{"compound": "indium(I) oxide", "space_group": "Pn3̄m", "method": "r2SCAN", "volume per atom [Å^3/atom]": 21.1}
{"compound": "Mo3VS7Se", "space_group": "P3m1", "system": "-0.5% biaxial strain in the (0001) plane", "method": "rev-vdW-DF2", "volume per atom [Å^3/atom]": 17.8}
{"compound": "SrHf₂W₂S₆", "space_group": "P4/mmm", "method": "PET-OMAD-S (machine-learned potential)", "volume per atom [Å^3/atom]": 19.2}
{"compound": "Sr₃Ru₂SnO₉", "space_group": "Cmmm", "system": "+1.5% isotropic strain within the (001) plane", "method": "MACE-MPA-0 (machine-learned potential)", "volume per atom [Å^3/atom]": 13.3}